RPBE + transition-state theory with r2SCAN vibrations predicts that VSi2 (vanadium disilicide) (space group P6222) (ideal stoichiometry) (remark: the same calculation in r2SCAN missed its lab check on diffusion in compounds; leaves out a mechanism that could be faster; a lower path may exist) has a Arrhenius activation energy at 300 °C of the net-transport (not tracer) diffusivity of V (along c) of 6.44 eV, a log10 of the net-transport (not tracer) diffusivity of V in cm²/s at 100 °C (along c) of -85.2, a log10 of the net-transport (not tracer) diffusivity of V in cm²/s at 300 °C (along c) of -54.9 and a log10 of the net-transport (not tracer) diffusivity of V in cm²/s at 400 °C (along c) of -46.4.